Calculated properties

Zr3RhCu2 (space group Cmmm) by DFT-r2SCAN => ⟨V_Bader⟩(Zr) 14.9 Å³, ⟨V_Bader⟩(Rh) 23.1 Å³, ⟨V_Bader⟩(Cu) 18.3 Å³
rhombohedral La6NiRuIn2 (space group R-3) by DFT-r2SCAN => ⟨V_Bader⟩(La) 27.7 Å³, ⟨V_Bader⟩(Ni) 22.7 Å³, ⟨V_Bader⟩(Ru) 26.8 Å³, ⟨V_Bader⟩(In) 51.2 Å³
tetragonal TaMo4 (space group I4/mmm) by DFT-r2SCAN => ⟨V_Bader⟩(Ta) 15.3 Å³, ⟨V_Bader⟩(Mo) 16.3 Å³
tetragonal HfZr3Rh4 (space group P4/mmm) by DFT-r2SCAN => ⟨V_Bader⟩(Hf) 13.1 Å³, ⟨V_Bader⟩(Zr) 13.6 Å³, ⟨V_Bader⟩(Rh) 21.6 Å³
BiMnAlO5 (space group Pbam) by r²SCAN+U => ⟨V_Bader⟩(Bi) 15.9 Å³, ⟨V_Bader⟩(Mn) 6.6 Å³, ⟨V_Bader⟩(Al) 3.6 Å³, ⟨V_Bader⟩(O) 12.6 Å³
trigonal Zr4CBi2N (space group P-3m1) by DFT-r2SCAN => ⟨V_Bader⟩(Zr) 14.5 Å³, ⟨V_Bader⟩(C) 15.9 Å³, ⟨V_Bader⟩(Bi) 30.5 Å³, ⟨V_Bader⟩(N) 13.3 Å³
orthorhombic LaMg4 (space group Immm) by DFT-r2SCAN => ⟨V_Bader⟩(La) 31.6 Å³, ⟨V_Bader⟩(Mg) 24.4 Å³
LaCuO3 (space group P21/c) by DFT-r2SCAN => ⟨V_Bader⟩(La) 20.2 Å³, ⟨V_Bader⟩(Cu) 9.2 Å³, ⟨V_Bader⟩(O) 15.0 Å³
orthorhombic Ca5Mg (space group Cmmm) by DFT-r2SCAN => ⟨V_Bader⟩(Ca) 32.8 Å³, ⟨V_Bader⟩(Mg) 69.2 Å³
monoclinic ZnInF5 (space group C2/c) by DFT-r2SCAN => ⟨V_Bader⟩(Zn) 8.7 Å³, ⟨V_Bader⟩(In) 11.0 Å³, ⟨V_Bader⟩(F) 14.8 Å³
monoclinic Au4GeBi5 (space group C2/m) by r²SCAN+rVV10 => ⟨V_Bader⟩(Au) 23.3 Å³, ⟨V_Bader⟩(Ge) 15.7 Å³, ⟨V_Bader⟩(Bi) 29.2 Å³
orthorhombic SrMgO2 (space group Pnma) by DFT-r2SCAN => ⟨V_Bader⟩(Sr) 16.1 Å³, ⟨V_Bader⟩(Mg) 5.1 Å³, ⟨V_Bader⟩(O) 17.0 Å³
monoclinic C11H8O3 (space group C2/c) by r²SCAN+rVV10 => ⟨V_Bader⟩(C) 10.3 Å³, ⟨V_Bader⟩(H) 6.2 Å³, ⟨V_Bader⟩(O) 15.3 Å³
SrZn2Sn2 (space group P21/m) by DFT-r2SCAN => ⟨V_Bader⟩(Sr) 20.7 Å³, ⟨V_Bader⟩(Zn) 19.6 Å³, ⟨V_Bader⟩(Sn) 30.9 Å³
monoclinic AgCoF4 (space group C2/m) by r²SCAN+U => ⟨V_Bader⟩(Ag) 18.5 Å³, ⟨V_Bader⟩(Co) 7.3 Å³, ⟨V_Bader⟩(F) 13.8 Å³
triclinic Bi6O5F8 (space group P1) by DFT-r2SCAN => ⟨V_Bader⟩(Bi) 17.6 Å³, ⟨V_Bader⟩(O) 13.7 Å³, ⟨V_Bader⟩(F) 13.6 Å³
monoclinic ScMo2O7F (space group P2/c) by DFT-r2SCAN => ⟨V_Bader⟩(Sc) 8.2 Å³, ⟨V_Bader⟩(Mo) 9.2 Å³, ⟨V_Bader⟩(O) 14.2 Å³, ⟨V_Bader⟩(F) 15.9 Å³
tetragonal UFeAs2 (space group P4/nmm) by DFT-r2SCAN => ⟨V_Bader⟩(U) 20.1 Å³, ⟨V_Bader⟩(Fe) 12.6 Å³, ⟨V_Bader⟩(As) 21.3 Å³
tetragonal Np(P2S6)2 (space group I41/a) by DFT-r2SCAN => ⟨V_Bader⟩(Np) 19.0 Å³, ⟨V_Bader⟩(P) 10.4 Å³, ⟨V_Bader⟩(S) 29.8 Å³
orthorhombic VFeB (space group Pmma) by DFT-r2SCAN => ⟨V_Bader⟩(V) 8.6 Å³, ⟨V_Bader⟩(Fe) 10.9 Å³, ⟨V_Bader⟩(B) 8.9 Å³
YScPt4In2 (space group P-6m2) by DFT-r2SCAN => ⟨V_Bader⟩(Y) 14.4 Å³, ⟨V_Bader⟩(Sc) 11.1 Å³, ⟨V_Bader⟩(Pt) 23.7 Å³, ⟨V_Bader⟩(In) 17.6 Å³
orthorhombic MnCuAu2 (space group Pmmn) by DFT-r2SCAN => ⟨V_Bader⟩(Mn) 10.8 Å³, ⟨V_Bader⟩(Cu) 11.9 Å³, ⟨V_Bader⟩(Au) 19.5 Å³
monoclinic Sr5IrAu (space group C2/c) by DFT-r2SCAN => ⟨V_Bader⟩(Sr) 33.9 Å³, ⟨V_Bader⟩(Ir) 65.9 Å³, ⟨V_Bader⟩(Au) 67.5 Å³
MgCo2Ga2 (space group P4/mbm) by DFT-r2SCAN => ⟨V_Bader⟩(Mg) 6.0 Å³, ⟨V_Bader⟩(Co) 15.0 Å³, ⟨V_Bader⟩(Ga) 15.9 Å³